DFT results

Task: estimate the DD-RSH-CAM result for the Cu interstitial (Cuᵢ) in argutite (germanium dioxide).
Answer: nearest-neighbour distance dNN of Cu (neighbour: O), charge +3 1.80 angstrom, nearest-neighbour distance dNN of Cu (neighbour: O), charge +2 1.81 angstrom and nearest-neighbour distance dNN of Cu (neighbour: O), charge +1 1.93 angstrom

Q: What does HSE06 give for substitutional Cu on the Hf site (Cu_{Hf}) in monoclinic hafnium oxide (remark: this charge state isn't settled)?
A: The nearest-neighbour distance dNN of Cu (neighbour: O), charge +3 is 1.76 angstrom and the off-center displacement of Cu (charge state +3) is 0.90 angstrom.